Simulation summary

[DFT (PBEsol)] antifluorite Na2Se(110) slab, film thickness 19.3 Å: E_vac − E_VBM = 4.62 eV
[DFT (LDA)] PbCdSSe(10-10) slab (P63mc), film thickness 10.7 Å (remark: doubtful: it includes the strain energy of another functional's geometry): E_surf = 0.32 J/m²